Simulation summary

BaTiN2 (P4/nmm, no. 129) was studied in r²SCAN, where its total magnetic moment per atom equals 0.00 μB per atom.